DFT results

CoSc2IrO8 (space group Cmmm); hybrid DFT (HSE06); computed least direct gap 0.48 eV